According to HSE06, RbNaTl2Br4 [P2/m, monoclinic] has a calculated Eg (direct) of 3.71 eV, a calculated Eg (with SOC) of 3.50 eV and a calculated smallest direct gap including spin–orbit coupling (SOC) of 3.50 eV.